First-principles data

With TM, we obtain for a two-dimensional crystal of Zr2SSe2Te in Cm (2 layers) (remark: doubtful) a work function Φ of 5.1 eV.
With optB86b-vdW+SOC, we obtain for the (100) surface plane of Mn5Ge (manganese germanide) in Cmmm (3.7 Å film) (remark: doubtful) a work function Φ of 4.8 eV.
With vdW-DF2, we obtain for the (11-20) surface of MoGeO2 in R-3m (8.4 Å film) a work function Φ of 4.1 eV.
With GAM, we obtain for the (11-20) surface plane of Pd-Au-Ag-Sn compound Pd2AuAgSn4 in P-3m1 (10.4 Å film) a work function Φ of 4.2 eV.
Calculations on the (11-20) surface of MgLaNi2Si2 in P-3m1 (6.1 Å film) with HSE06 yield a work function Φ of 3.9 eV.
With r²SCAN, we obtain for the (010) surface of WSi2C3 in Imm2 (19.1 Å film) a work function Φ of 5.3 eV.
Calculations on the (010) surface of Ta3W2Mo in Cmmm (6.8 Å film) with HSE06 yield a work function Φ of 4.9 eV.
With LDA, we obtain for arsenic incorporated on the sulfur sublattice (site 2 of 2) in a sheet of Mo2S2SeTe (25% As) (remark: doubtful) a work function Φ of 5.2 eV.
With HSE06, we obtain for the (10-10) surface plane of Co-Al compound CoAl5 in P-3m1 (4.9 Å film) (remark: doubtful) a work function Φ of 4.0 eV.
Calculations on the (10-10) surface plane of MgCuP (magnesium copper phosphide) in P6_3mc (10.2 Å film) with r²SCAN yield a work function Φ of 4.2 eV.
Calculations on the (11-20) surface plane of V4GeSiN2 in P-6m2 (5.9 Å film) with r²SCAN yield a work function Φ of 4.3 eV.
With revTPSS, we obtain for the (001) surface plane of Ru-Al compound RuAl2 in I4/mmm (8.4 Å film) a work function Φ of 3.0 eV.
With PBEsol, we obtain for the (11-20) surface plane of V4N2PAs in P-6m2 (6.0 Å film) a work function Φ of 4.4 eV.
Calculations on the (100) surface of Ba3LaO4 in I4/mmm (10.7 Å film) with r²SCAN yield a work function Φ of 2.6 eV.
Calculations on the (11-20) surface plane of Pd2NiGe4 (palladium nickel germanide) in R-3m (5.8 Å film) with HSE06 yield a work function Φ of 4.8 eV.
With HSE12s, we obtain for the (010) surface plane of Ca5MnP4 (calcium manganese phosphide) in Cm (6.1 Å film) (remark: not the ground state) a work function Φ of 3.4 eV.